{"formula": "ordered Cd₀.₅Hg₀.₅Se₀.₅Te₀.₅", "sg": "Pmm2, no. 25", "xc": "PET-OMAD-S (machine-learned potential)", "enthalpy of formation [eV per atom]": -0.30}
{"formula": "MgO", "sg": "Fm-3m", "experiment": "formation enthalpy -601.7 kJ/mol (NaCl type, 298 K)", "xc": "PBE", "enthalpy of formation [eV per atom]": -2.73}
{"formula": "Ti₂SiN₄", "sg": "Cc, no. 9", "xc": "PBEsol", "enthalpy of formation [eV per atom]": -1.25}
{"formula": "Hf₂CN", "sg": "R-3m, no. 166", "xc": "PET-OMat-S (machine-learned potential)", "enthalpy of formation [eV per atom]": -1.47}
{"formula": "WAsBr", "sg": "P-6m2, no. 187", "xc": "PBE+D3(BJ)", "enthalpy of formation [eV per atom]": 0.17}
{"formula": "1T-HfSe2", "sg": "P-3m1", "xc": "PET-OMat-S (machine-learned potential)", "remark": "doubtful: it includes the strain energy of another functional's geometry", "enthalpy of formation [eV per atom]": -1.32}
{"formula": "honeycomb layered Na₃BiNi₂O₆", "xc": "PBE+U", "enthalpy of formation [eV per atom]": -1.60}
{"formula": "Fe₂CoPt", "sg": "R3m, no. 160", "xc": "PBE", "enthalpy of formation [eV per atom]": 0.02}
{"formula": "AgP2SbSe6", "sg": "C2", "xc": "PBE+D3(BJ)", "enthalpy of formation [eV per atom]": -0.12}
{"formula": "NaVSeS", "sg": "P-6m2", "xc": "PBE", "remark": "doubtful: it includes the strain energy of another functional's geometry", "enthalpy of formation [eV per atom]": -0.92}
{"formula": "Mg4Se3S5", "sg": "P1", "xc": "r2SCAN", "enthalpy of formation [eV per atom]": -0.95}
{"formula": "ordered CuAl₀.₅Ga₀.₅O₂", "sg": "P-3m1, no. 164", "xc": "rSCAN", "enthalpy of formation [eV per atom]": -1.88}